- Rb2MnIr3O12 (space group R-3m, no. 166): r2SCAN meta-GGA Rb 4p electron count per atom (filled states) 6.0, centre of gravity of the occupied Rb 4p states with respect to the Fermi energy -9.63 eV, Mn 3d electron count per atom (filled states) 4.8, centre of gravity of the occupied Mn 3d states with respect to the Fermi energy -3.66 eV, Ir 5d electron count per atom (filled states) 6.1, centre of gravity of the occupied Ir 5d states with respect to the Fermi energy -5.03 eV